When transfer of C2H4 from adsorbed Ru(C2H4) to the Ru(0001) surface, leaving a Ru adatom is calculated with harmonic transition-state theory on rev-vdW-DF2 (remark: this method missed its lab check on barriers), the log₁₀ of the forward rate constant k_f (s⁻¹) at 200 °C is 7.5, the log₁₀ of the forward rate constant k_f (s⁻¹) at 300 °C is 8.4, the log₁₀ of the forward rate constant k_f (s⁻¹) at 400 °C is 9.1 and the 300 °C reverse rate constant per site at unit coverages, log10(k/s⁻¹) is 8.3.
We ran DFT (LDA) on Al,W-codoped polar orthorhombic Hf0.5Zr0.5O2 (Pca2₁) with 12.5% Al and 6.25% W on the cation sites (zero stress, single Hf13Zr13Al4W2O64 SQS, single domain, axis 1 ∥ long axis, axis 3 ∥ P (fluorite reference)) (remark: not checked against measurements) and found that its elastic modulus C11 is 306 GPa, its elastic modulus C22 is 367 GPa, its elastic modulus C33 is 356 GPa, its elastic modulus C23 is 117 GPa, its elastic modulus C13 is 82 GPa and its elastic modulus C12 is 112 GPa.
When Te on O's site in monoclinic HfO2 (space group P21/c) (in its lowest form at each charge) is calculated with DFT-r2SCAN (remark: not checked against measurements), the relaxation volume in charge state -1 with the Fermi level at the valence band maximum is 16.1 Å³ and the relaxation volume in charge state -1 with the Fermi level at the conduction band minimum is 15.2 Å³.
When an O atom (in ClMoO2; bonded to Mo; one of 2 alike) of the adsorbed product of the step Si-H* + MoO2Cl2 → Si-MoO2Cl* + HCl on H-terminated Si(100)-(2×1) (one H per dimer atom) (θ = 0.85 nm⁻²) is calculated with r²SCAN ΔSCF on r²SCAN+rVV10 geometries (remark: not checked against measurements; the product may have lower forms), the initial-state component of the O 1s binding energy shift with respect to O bound to Mo in gaseous MoO2Cl2 is -0.81 eV.
When In(OH)2(H2O)–PH2 + H2O (aqueous In–P cleavage, InP cluster model) (no further explicit waters, etchant at 1 mol/L, hydrolysis) is calculated with LC-ωPBE-D3(BJ)/SMD//B3LYP-D4 (remark: this method missed its lab check; includes the metal's uptake of water; the metal may hold too few waters), the G(reactant complex) − G(separated reactants) at 25 °C is 6.5 kJ/mol, the free-energy barrier from the separated reactants for In–O bond formation and In–P bond cleavage with hydrogen transfer at 25 °C is 132.5 kJ/mol and the Gibbs free energy change from the separated reactants to the product complex at 25 °C is 42.3 kJ/mol.
We ran r²SCAN on r²SCAN+rVV10 geometries on a W atom (bonded to 5 Cl, and to Ni of the surface) of intact adsorbed WCl5 on clean NiAl(110) (θ = 1.08 nm⁻²) (remark: may include a change of magnetic state) and found that its atoms-in-molecules (AIM) charge on W with the core vacancy present and its charge counted is 1.31 e, its spin moment on the tungsten atom in the core-hole final state is -1.88 Bohr magnetons and its number of electrons gained by the adsorbate on core-hole formation from Bader analysis, which overestimates the charge transfer is 1.10.
When a single gas-phase pair of neutral Al and La atoms (different orbitals for different spins, lowest state found) is calculated with scalar-relativistic r²SCAN, the mean-square total spin ⟨S²⟩ at a distance of 1.2 Å is 6.07, the mean-square total spin ⟨S²⟩ at a distance of 1.3 Å is 0.00, the mean-square total spin ⟨S²⟩ at a distance of 1.4 Å is 0.00, the mean-square total spin ⟨S²⟩ at a distance of 1.5 Å is 0.00, the mean-square total spin ⟨S²⟩ at a distance of 1.6 Å is 0.00 and the mean-square total spin ⟨S²⟩ at a distance of 1.8 Å is 0.00.
We ran DFT-HSE06 on an added F atom (bonded to 2 Hf at 2.06 to 2.26 Å with an angle of 119°; 2.7 Å into the amorphous HfO2 from the interface) at an O vacancy with added 2 F (charge +2; 0.9 Å into the amorphous HfO2 from the interface) in a stack of a-HfO2 on a-InGaZnO4 (remark: one small model of the interface; includes a wider rearrangement of the stack; atoms move off their sites) and found that its ground-state F partial charge from intrinsic atomic orbitals is -0.51 e.
When Mo growth on Mo(110) by thermal ALD with sequential exposures to MoO2(acetylacetonate)2 and O3 (doses: 10 Pa for 2 s then 100 Pa for 10 s, with 5 s purges, acac: acetylacetonate) is calculated with a mean-field microkinetic model on RPBE//rev-vdW-DF2 (worse than guessing on published processes) (remark: this model missed its lab check; the model has no sink for the precursor's carbon, so any that stays limits growth; saturation is unsure, as dense layers rebuild the surface; no growth of Mo, with solid C favoured; that may be false, as this functional puts deposition too far uphill), the net Mo deposition per ALD cycle at 100 °C is 0.00 atoms/nm² and the net Mo deposition per ALD cycle at 200 °C is 0.00 atoms/nm².
We ran r²SCAN + T-matrix and Boltzmann transport on interstitial Na in 3C-SiC (space group F-43m) (charge +1, no free-carrier scattering, 1e20 defects/cm³) (remark: this method missed its lab check on dopants that give free carriers; the defect's scattering is probably a little low) and found that its ⟨τ_ph-def⁻¹⟩ at 2 THz (IFC perturbation only) is 0.10 ns⁻¹, its ⟨τ_ph-def⁻¹⟩ at 3 THz (IFC perturbation only) is 0.58 ns⁻¹, its ⟨τ_ph-def⁻¹⟩ at 4 THz (IFC perturbation only) is 2.1 ns⁻¹, its ⟨τ_ph-def⁻¹⟩ at 6 THz (IFC perturbation only) is 13 ns⁻¹, its ⟨τ_ph-def⁻¹⟩ at 8 THz (IFC perturbation only) is 59 ns⁻¹ and its ⟨τ_ph-def⁻¹⟩ at 12 THz (IFC perturbation only) is 180 ns⁻¹.
When gaseous IrCp(CO)(SMe2) (name: carbonyl(cyclopentadienyl)(dimethyl sulfide)iridium) is calculated with ωB97M-V//ωB97X-D3(BJ) (remark: not checked against measurements; the ion is at best metastable), the VDE (fragmented anion, loosely held together) is 2.01 eV.
When a single Ti adatom on monolayer MoS2 is calculated with DFT-PBEsol (remark: the same calculation in r2SCAN+rVV10 missed its lab check on barriers; the adatom is metastable, as it's lower once it enters or rearranges the surface; it may sink or react before it hops; assumes that the spin changes freely along the path; functionals disagree on its spin), the surface migration energy by the hopping mechanism, easiest direction is 0.764 eV.
When the initial uptake of MoCl5 after the inhibitor acetylacetone (enol) (100 Pa; a full layer wherever it stays) on bare Mo(110) versus methylated amorphous SiO2 (a model of SiOCH), with 2.8 Si-CH3 and 1.4 OH per nm² (precursor at 10 Pa) is calculated with transition-state theory on r²SCAN+rVV10 (no better than guessing on published processes) (remark: this method missed its lab check on sticking probabilities; first steps on ideal surfaces, not a film's selectivity; one patch of a glass that a learned potential made; the slab may have a lower form; this approach missed its lab check on selectivity; uptake on Mo(110) is rough), the log10 of the uptake rate ratio of Mo(110) to SiOCH at 250 °C is 3.3.
We ran PBEsol + defect scattering theory on interstitial Hf in HfSi (space group Pnma) (having pushed one Si off its site) (remark: not checked against measurements; only the initial slope, as a whole at.% may add far less; less reliable, as a host atom has left its site; spin-orbit coupling would change it) and found that its Δρ_0,avg/c in the dilute limit is 123 μΩ cm per at.%.
When the gas-phase dissociative electron attachment e⁻ + GaMe2(Me-amd) → GaMe(Me-amd)⁻ + CH3 (Me-amd: N,N'-dimethylacetamidinato) is calculated with ωB97M-V//ωB97X-D3(BJ) (remark: not checked against measurements), the 0 K thermochemical limit for the reaction is 2.49 eV.
When a nitrogen-for-oxygen substitution (NO) in beta-Ga2O3 (minimum-energy configuration at every charge state) is calculated with DFT-r2SCAN (remark: not checked against measurements), the relaxation volume in charge state -1 with the Fermi level at the valence band maximum is 3.9 Å³, the relaxation volume in charge state -1 with the Fermi level at the conduction band minimum is -3.3 Å³, the strain derivative of the defect formation energy, dE_f/dε, for biaxial tension in the (001) plane, q = -1, E_F at the VBM is -71 meV/% and the first derivative of the defect formation energy with respect to tensile strain, [100] uniaxial stress, q = -1, Fermi level pinned at the top of the valence band is -32 meV/%.
We ran DD-r²SCAN on a sulfur-for-oxygen substitution (SO) in monoclinic ZrO2 (O site, CN = 3 (Zr), d_avg = 2.09 Å, M = 1 μB (q = +3), 0 μB (q = +2), metastable at q = +2) (remark: it has rearranged away from the named sites; one charge is never the lowest (negative U); such values missed their lab check) and found that its free-to-bound emission linewidth at 0 K (electron capture in charge state +3) is 0.56 eV.
We ran DFT-PBEsol on tetragonal (P42/nmc) ZrO2 with Sr on 3.12% of the cation sites and compensating vacancies on 1.56% of the O sites (clamped to the polar phase's (111) plane at +1% biaxial strain, in its own lowest orientation, one quasi-random Zr31SrO63 cell) (remark: the same calculation in r2SCAN+rVV10 missed its lab check; the tetragonal cell has distorted in this method) and found that its total energy relative to the ferroelectric orthorhombic (Pca2_1) film is 15.7 meV per formula unit.
We ran HISS on V_O defect in amorphous In-Ga-Zn oxide, In/Ga/Zn = 5/1/6 (realization no. 6 of the 162-atom cell) (remark: a learned potential made the glass; not checked against measurements) and found that its long-range migration enthalpy E_m from the ground-state site, q = +2 is 1.13 eV.
When the surface reaction cyclo[C(CHCH3)CHCHCHCH](ads) → cyclo[C(CHCH2)CHCHCHCH](ads) + H(ads) on Ir(111) is calculated with optB88-vdW//rev-vdW-DF2 (remark: the same calculation in rev-vdW-DF2 missed its lab check), the transition-state energy relative to the adsorbed reactant is 0.81 eV and the TS energy vs. gas-phase reactant is -2.68 eV.
We ran r²SCAN+rVV10 on the reaction PH3(g) → PH2* + H* (dissociative adsorption; PH2 goes to the Si atom and H to the Ge atom) at the two atoms of one dimer (bare Si and bare Ge) on otherwise H-passivated Si(001)-2×1 surface (surface supercell of 2.36 nm²) and found that its new P-Si bond length in the product is 2.27 angstrom and its new H-Ge bond length in the product is 1.54 angstrom.
We ran r²SCAN+rVV10//rev-vdW-DF2 on the dissociation of adsorbed HCHO into adsorbed CH2 and O on Rh(211) (remark: not checked against measurements; the slab's lower magnetic state isn't used) and found that its energy of reaction with all species adsorbed separately is -0.32 eV.
When a lead-for-aluminum substitution (PbAl) in wurtzite AlN (q = -1, defect density 1×10²⁰ cm⁻³, without phonon-carrier scattering) is calculated with r²SCAN + T-matrix and Boltzmann transport (remark: this method missed its lab check on dopants that give free carriers; the defect's scattering is probably a little low), the ⟨τ_ph-def⁻¹⟩ at 2 THz (IFC perturbation only) is 1.4 ns⁻¹, the ⟨τ_ph-def⁻¹⟩ at 3 THz (IFC perturbation only) is 13 ns⁻¹, the ⟨τ_ph-def⁻¹⟩ at 4 THz (IFC perturbation only) is 130 ns⁻¹, the ⟨τ_ph-def⁻¹⟩ at 6 THz (IFC perturbation only) is 150 ns⁻¹, the ⟨τ_ph-def⁻¹⟩ at 8 THz (IFC perturbation only) is 110 ns⁻¹ and the ⟨τ_ph-def⁻¹⟩ at 12 THz (IFC perturbation only) is 89 ns⁻¹.
When the gas-phase reaction CH3CH2NHCH3 → CH3CH2NH + CH3 is calculated with ωB97M-V//PBE0-D3(BJ) (remark: not checked against measurements), the ΔH_298K of reaction is 339.3 kJ/mol.
We ran r²SCAN+rVV10 on polar orthorhombic (Pca21) ZrO2 with Al on 12.5% of the cation sites and compensating vacancies on 3.12% of the O sites, with the dopants filling adjacent cation planes in turn, normal to the polar phase's a axis (stress-free, Zr28Al4O62 cell, single domain, axis 1 the long one and 3 along the polarization as counted from fluorite) (remark: not checked against measurements; the polar phase is strongly distorted) and found that its elastic modulus C44 is 67 GPa, its elastic modulus C55 is 49 GPa and its elastic modulus C66 is 83 GPa.
We ran LAK on r²SCAN geometries on a Ga atom (bonded to 4 O; 2.59 Å from the defect) at an O vacancy (charge 0; the missing O was bonded to 2 In and 1 Ga; nearest metals In at 2.0 Å, In at 2.4 Å, Ga at 2.6 Å, Zn at 3.1 Å and In at 3.8 Å) in amorphous In-Ga-Zn oxide (In:Ga:Zn = 1:1:2) (remark: such values missed their lab check; a learned potential made the glass) and found that its gallium-71 quadrupolar coupling C_Q is 27.9 MHz.
We ran DFT-r2SCAN on Hf on Zn's site with added H near the interface of amorphous HfO2 on amorphous InGaZn4O7 (2.1 Å into the amorphous InGaZn4O7 from interface 1) (remark: one site in one model; this method missed its lab check) and found that its d(O-H), q = +3 is 1.000 angstrom, its ν̃_harm(O-H), charge state +3 is 3004 cm-1, its anharmonic ν(O-H), q = +3 is 2571 cm-1, its harmonic O-D bond-stretching wavenumber, charge state q = +3 is 2187 cm-1 and its ν_anh(O-D), charge +3 is 1965 cm-1.
When a bismuth-for-silicon substitution (BiSi) in β-Si3N4 (space group P6_3/m, hexagonal) (minimum-energy configuration at every charge state) is calculated with DD-r²SCAN (remark: not checked against measurements), the ε(−/2−) − E_v is 5.43 eV, the pressure coefficient of ε(-1/-2) − E_V is 6 meV/GPa and the linear pressure coefficient of E_CBM − ε(-1/-2) is 8 meV/GPa.
When hydroxylated bixbyite In2O3(111), with 3.4 bridging OH per nm², after adsorbing 0.6 HCl per nm² (1.78 nm² cell) is calculated with RPBE//r²SCAN+rVV10 (remark: a rebuilt layer, which a real surface needn't reach), the change in vacuum level on surface modification, aligned to the potential in the slab interior is 0.35 eV.
We ran r²SCAN ΔSCF on r²SCAN+rVV10 geometries on a surface Zn atom (bonded to 3 O, and to O of the adsorbate; 1.3 Å below the adsorbate-free surface's top heavy atom) beside intact adsorbed EtOH on hydroxylated (0001) surface of wurtzite ZnO with 5.6 bridging OH groups per nm² (θ = 0.92 nm⁻²) (remark: the slab has an unscreened polarization field; the slab's own field lowers the top's lines by roughly 0.2 eV against the substrate's; at best metastable, as a reacted form is lower; a bond of the surface opens) and found that its Zn 2p3/2 chemical shift referenced to the substrate's own Zn 2p3/2 line is 0.46 eV and its Zn 2p3/2 BE shift from the substrate line (initial-state part only) is 0.26 eV.
We ran r²SCAN on r²SCAN+rVV10 geometries on the reaction Si-O + H2O → Si-OH + H-O of one molecule with one Si-O bond in amorphous silicon oxycarbide with 9% C and no H (modelled as Si42C10O64) (at one 1.67 Å bond picked for a low transition state, with the attacked Si bonded to 4 O, and the leaving O to 2 Si at an angle of 133° to the bond) (remark: the same calculation in r2SCAN+rVV10 missed its lab check on reaction energies; the glass is a bond-switching model) and found that its Δ_rE relative to the infinitely separated molecule and glass, negative if exoergic is -1.48 eV.
We ran DFT-r2SCAN on an O atom (bonded to 3 Ga; 2.50 Å from the defect) at an O vacancy (charge +2; the missing O was bonded to 1 Ga and 2 Zn; nearest metals Zn at 2.2 Å, Ga at 2.5 Å, Zn at 2.8 Å, Ga at 3.1 Å and Ga at 3.5 Å) in InGaZnO4 in the amorphous state (remark: such values missed their lab check; a learned potential made the glass) and found that its NQCC C_Q for ¹⁷O is 4.24 MHz and its electric-field-gradient (EFG) asymmetry η is 0.75.